First-principles data

In5Ga2AsSb6 [Cm], neutral Ga vacancy (next to 4 Sb), 42-atom cell; HSE06 (remark: doubtful: a hybrid seldom loses a moment, so this one has probably kept a false state from its start); calculated gap between filled and empty levels: 0.000 eV; net spin moment of the cell: 0.000 μB; largest spin moment on one atom: 0.000 μB
Rb2NiAs2 [C2/c]; PBEsol; calculated gap between filled and empty levels: 0.148 eV
hexagonal lutetium trihydride; OFR2; calculated gap between filled and empty levels: 0.000 eV
Sr2InNbO6 [P21/c], Zr substituting for Nb, 1 in 4; r2SCAN50; calculated gap between filled and empty levels: 0.000 eV; net spin moment of the cell: 1 μB; largest spin moment on one atom: 0.195 μB
TiVO4 [P-1], S substituting for O (site 3 of 4), 1 in 24; HISS; calculated gap between filled and empty levels: 3.431 eV; net spin moment of the cell: 6 μB; largest spin moment on one atom: 0.809 μB
V2Se3, sheet; r2SCAN+SOC; calculated gap between filled and empty levels: 0.018 eV
MgCd7SSe7 [P3m1], gallium-on-cadmium substitution (site 6 of 7), 1 in 21; HSE06; calculated gap between filled and empty levels: 0.000 eV
zinc-blende beryllium sulfide [F-43m], rhodium-on-beryllium substitution, 1 in 27; HSE06; calculated gap between filled and empty levels: 1.696 eV; net spin moment of the cell: 3 μB; largest spin moment on one atom: 1.674 μB
BaSi2 [P4332], Cd substituting for Si, 3.12% Cd; PBEsol; calculated gap between filled and empty levels: 0.116 eV
Ga4NP3 [P3m1]; vdW-DF; calculated gap between filled and empty levels: 0.000 eV
BaAgBi [P4/nmm], cadmium-on-silver substitution, 1 in 8; r²SCAN; calculated gap between filled and empty levels: 0.000 eV
Na2Ba2UO2S4 [P-1], chlorine-on-oxygen substitution, 1 in 6; HSE06; calculated gap between filled and empty levels: 2.530 eV; net spin moment of the cell: 1 μB; largest spin moment on one atom: 1.165 μB
NbOBrI2 [C2], neutral vacant iodine site (site 1 of 2), 30-atom cell; PBE0; calculated gap between filled and empty levels: 1.704 eV; net spin moment of the cell: 1 μB
In7PAs4Sb2 [R3m], neutral vacant arsenic site (site 3 of 4), 42-atom cell; r2SCAN+SOC; calculated gap between filled and empty levels: 0.000 eV
2H-ScCuO2, rhenium-on-scandium substitution, 12.5% Re; HSE06; calculated gap between filled and empty levels: 1.460 eV; net spin moment of the cell: 2 μB; largest spin moment on one atom: 1.812 μB
Ag3PSe4 [Pmn2_1], silicon-on-selenium substitution (site 1 of 3), 12.5% Si; HSE06; calculated gap between filled and empty levels: 0.000 eV